First-principles data

Calculations on cubic BN (F-43m) with C at 3.12% of the N positions and a dopant density of 2.7 × 10²¹ /cm³ (neutral dopant in a -43m configuration, repeated periodically, cell clamped at the dopant-free r2SCAN lattice, SO coupling ignored) with HSE06 on r2SCAN geometries (remark: not checked against measurements; another form is close in energy, and other methods may prefer it; the mass is rough, as the band is strongly mixed) yield a ratio of doped to pristine band group velocity at the Fermi level, with supercell folding corrected for of 0.94.
Calculations on F-43m CdTe containing 2.3×10²⁰ cm⁻³ of Li_Cd defects (1.56% of Cd sites) (ordered neutral dopants, r2SCAN+rVV10 lattice parameters of the pristine host, spin-orbit coupling neglected) with TASK on r2SCAN geometries (remark: not checked against measurements) yield a ratio of doped to pristine band group velocity at the Fermi level, with supercell folding corrected for of 0.97, a spectral weight of the unfolded band at the Fermi surface of 97 %, a Li band character at E<sub>F</sub> of 0.1 % and a projected weight of the undoped band on the atom to be replaced, at the Fermi surface of 0.3 %.
Calculations on CdTe (F-43m) with Na on 6.25% of the Cd sites (9.0×10²⁰ cm⁻³) (periodic array of neutral dopants, at the undoped r2SCAN+rVV10 lattice, no spin-orbit coupling) with r2SCAN (remark: not checked against measurements) yield a ratio of doped to pristine band group velocity at the Fermi level, with supercell folding corrected for of 0.89, a spectral weight of the unfolded band at the Fermi surface of 88 %, a Na band character at E<sub>F</sub> of 0.2 % and a projected weight of the undoped band on the atom to be replaced, at the Fermi surface of 1.0 %.
Calculations on germanium-doped α-Ga<sub>2</sub>O<sub>3</sub>, R-3c, with Ge substituting for 1.56% of the Ga atoms (6.5×10²⁰ /cm³) (non-SOC calculation, ordered array of neutral impurities, host at its undoped r2SCAN lattice constants) with TASK on r2SCAN geometries (remark: not checked against measurements) yield a ratio of doped to pristine band group velocity at the Fermi level, with supercell folding corrected for of 0.99, a spectral weight of the unfolded band at the Fermi surface of 96 %, a Ge band character at E<sub>F</sub> of 3.4 % and a projected weight of the undoped band on the atom to be replaced, at the Fermi surface of 0.9 %.
Calculations on InSb (F-43m) with Hg on 3.12% of the In sites (4.5×10²⁰ cm⁻³) (periodic array of neutral dopants, at the undoped r2SCAN+rVV10 lattice, no spin-orbit coupling) with HSE06 on r2SCAN geometries (remark: not checked against measurements) yield a ratio of doped to pristine band group velocity at the Fermi level, with supercell folding corrected for of 1.01, a spectral weight of the unfolded band at the Fermi surface of 93 %, a Hg band character at E<sub>F</sub> of 2.1 % and a projected weight of the undoped band on the atom to be replaced, at the Fermi surface of 0.6 %.
Calculations on heavily Te-doped InN (P6₃mc) at a doping level of 4.5×10²⁰ cm⁻³ (1.39% of N replaced) (non-SOC calculation, ordered array of neutral impurities, host at its undoped r2SCAN lattice constants) with r2SCAN (remark: not checked against measurements) yield a ratio of doped to pristine band group velocity at the Fermi level, with supercell folding corrected for of 1, a spectral weight of the unfolded band at the Fermi surface of 97 %, a Te band character at E<sub>F</sub> of 0.8 % and a projected weight of the undoped band on the atom to be replaced, at the Fermi surface of 0.8 %.
With r2SCAN, we obtain for F-43m InAs containing 2.8×10²⁰ cm⁻³ of Y_In defects (1.56% of In sites) (ordered neutral dopants, r2SCAN+rVV10 lattice parameters of the pristine host, spin-orbit coupling neglected) (remark: not checked against measurements) a conduction-band velocity normalised to the undoped value, after correction for supercell folding, at the energy to which one electron per dopant would fill the band of 0.99, an unfolded conduction-band spectral weight at the Fermi level expected for one electron per dopant of 96 %, a relative Y weight in conduction-band states at the one-electron-per-dopant filling level of 0.6 % and a CB weight on replaced host atom (undoped, at E<sub>F</sub> for n = N<sub>dopant</sub>) of 1.0 %.
With LAK on r2SCAN geometries, we obtain for Zn2SnO4 (P4122) with Ge on 6.25% of the Zn sites (1.5×10²¹ cm⁻³) (periodic array of neutral dopants, site beside 4 O, at the undoped r2SCAN lattice, site symmetry 2, no spin-orbit coupling) (remark: not checked against measurements; another form is close in energy, and other methods may prefer it) a conduction-band velocity normalised to the undoped value, after correction for supercell folding, at the energy to which one electron per dopant would fill the band of 0.90, an unfolded conduction-band spectral weight at the Fermi level expected for one electron per dopant of 77 %, a relative Ge weight in conduction-band states at the one-electron-per-dopant filling level of 4.0 % and a CB weight on replaced host atom (undoped, at E<sub>F</sub> for n = N<sub>dopant</sub>) of 2.0 %.
Calculations on InN (P63mc) with O on 6.25% of the N sites (2.0×10²¹ cm⁻³) (periodic array of neutral dopants, at the undoped r2SCAN lattice, no spin-orbit coupling) with LAK on r2SCAN geometries (remark: not checked against measurements) yield a ratio of doped to pristine band group velocity at the Fermi level, with supercell folding corrected for of 1, a spectral weight of the unfolded band at the Fermi surface of 93 %, an O band character at E<sub>F</sub> of 4.7 % and a projected weight of the undoped band on the atom to be replaced, at the Fermi surface of 3.7 %.
With r2SCAN, we obtain for F-43m ZnSe containing 3.4×10²⁰ cm⁻³ of Li_Zn defects (1.56% of Zn sites) (non-SOC calculation, ordered array of neutral impurities, host at its undoped r2SCAN lattice constants) (remark: not checked against measurements) a ratio of doped to pristine band group velocity at the Fermi level, with supercell folding corrected for of 0.96, a spectral weight of the unfolded band at the Fermi surface of 95 %, a Li band character at E<sub>F</sub> of 0.3 % and a projected weight of the undoped band on the atom to be replaced, at the Fermi surface of 0.3 %.
With TASK on r2SCAN geometries, we obtain for GaSb (F-43m) with Ge on 1.56% of the Sb sites (2.7×10²⁰ cm⁻³) (periodic array of neutral dopants, at the undoped r2SCAN+rVV10 lattice, no spin-orbit coupling) (remark: not checked against measurements) a ratio of doped to pristine band group velocity at the Fermi level, with supercell folding corrected for of 1, a spectral weight of the unfolded band at the Fermi surface of 99 %, a Ge band character at E<sub>F</sub> of 1.4 % and a projected weight of the undoped band on the atom to be replaced, at the Fermi surface of 1.2 %.
Calculations on F-43m InSb containing 4.5×10²⁰ cm⁻³ of Sn_Sb defects (3.12% of Sb sites) (ordered neutral dopants, r2SCAN+rVV10 lattice parameters of the pristine host, spin-orbit coupling neglected) with LAK on r2SCAN geometries (remark: not checked against measurements) yield a ratio of doped to pristine band group velocity at the Fermi level, with supercell folding corrected for of 1.01, a spectral weight of the unfolded band at the Fermi surface of 89 %, a Sn band character at E<sub>F</sub> of 6.1 % and a projected weight of the undoped band on the atom to be replaced, at the Fermi surface of 2.4 %.
Calculations on Pmc21 MgZnO<sub>2</sub> doped with 1.3×10^21 cm^-3 Al on Zn sites (6.25% substitution) (ordered alloy supercell, periodic charge-neutral doping, pristine r2SCAN lattice constants, SOC not included) with TASK on r2SCAN geometries (remark: not checked against measurements) yield a ratio of doped to pristine band group velocity at the Fermi level, with supercell folding corrected for of 1, a spectral weight of the unfolded band at the Fermi surface of 99 %, an Al band character at E<sub>F</sub> of 0.6 % and a projected weight of the undoped band on the atom to be replaced, at the Fermi surface of 2.1 %.
With r2SCAN, we obtain for the F-43m phase of GaSb with Cd-for-Ga substitution at 6.25% of the Ga positions (doping level 1.1×10²¹ cm⁻³) (ordered neutral dopants, r2SCAN+rVV10 lattice parameters of the pristine host, spin-orbit coupling neglected) (remark: not checked against measurements) a ratio of doped to pristine band group velocity at the Fermi level, with supercell folding corrected for of 0.98, a spectral weight of the unfolded band at the Fermi surface of 84 %, a Cd band character at E<sub>F</sub> of 3.7 % and a projected weight of the undoped band on the atom to be replaced, at the Fermi surface of 1.5 %.
With HSE06 on r2SCAN geometries, we obtain for sulfur-doped GaAlAs<sub>2</sub> (P-4m2) with [S_As] = 1.4×10²¹ cm⁻³ (6.25% of that sublattice) (ordered alloy supercell, periodic charge-neutral doping, pristine r2SCAN lattice constants, SOC not included) (remark: not checked against measurements) a ratio of doped to pristine band group velocity at the Fermi level, with supercell folding corrected for of 0.95, a spectral weight of the unfolded band at the Fermi surface of 90 %, a S band character at E<sub>F</sub> of 5.2 % and a projected weight of the undoped band on the atom to be replaced, at the Fermi surface of 2.5 %.
Calculations on InAlP<sub>2</sub> in space group P-4m2 doped to 3.4×10²⁰ cm⁻³ with S on the P sublattice (1.56% of sites) (ordered alloy supercell, periodic charge-neutral doping, pristine r2SCAN lattice constants, SOC not included) with TASK on r2SCAN geometries (remark: not checked against measurements; the band is ill-defined at some k-points) yield a ratio of doped to pristine band group velocity at the Fermi level, with supercell folding corrected for of 1, a spectral weight of the unfolded band at the Fermi surface of 86 %, a S band character at E<sub>F</sub> of 2.3 % and a projected weight of the undoped band on the atom to be replaced, at the Fermi surface of 0.7 %.